Calculated properties

W₃Mo₄ intermetallic in Fmmm, under biaxial strain of -0.8% in the (001) plane
functional: DFT (PBE)
distance from tungsten to the furthest atom in its first coordination sphere: 2.766 Å
strain component in the direction normal to (001): 0.710 %